Within PBEsol, Ta3Nb3C2P4 (P-3m1, trigonal) is found to have an electronic density of states near the Fermi level (within about 0.4 eV) of 0.673 states/eV per atom.